DFT results

[r²SCAN+D3(BJ)-ATM] monoclinic Ba₄SiGeS₄Se₄ in Pm, No. 6, -1.5% strain applied along the [010] axis: computed smallest direct gap = 2.555 eV
[DFT-HSE06] orthorhombic In₂AgNi₂Pd in Cmmm, No. 65: formation energy = -0.10 eV per atom
[DFT-HSE06] D019 GaFe₃ in P6₃/mmc, No. 194: density of states within about 0.2 eV of the Fermi level = 0.392 states/eV per atom, spin polarisation near the Fermi level = -29.25 %, largest spin moment on one atom = 3.088 μB; vs lab value: GaFe3 (Fm-3m): ordered moment = 2.18 μB (for Fe, 298 K, site D)
[TASK] InAl3Se4 in P63mc: computed smallest direct gap = 3.117 eV
[DFT-HSE06] tetragonal CoAl₂ in P4/mmm, No. 123: bulk modulus = 138 GPa
[DFT-r2SCAN] orthorhombic Ni₄Pt₂FeMn in C222, No. 21: magnetic moment = 1.32 μB per atom
[DFT-r2SCAN] tetragonal SnNiCu₂ in P4/mmm, No. 123: phonon-limited resistivity at 300 K = 8.6 μΩ cm
[DFT-r2SCAN] tetragonal lanthanum oxytelluride in I4/mmm, No. 139, +1.5% strain applied along the [110] axis: energy relative to the unstrained cell = 1.892 meV/atom, uniaxial stress, positive in tension = 1.877 GPa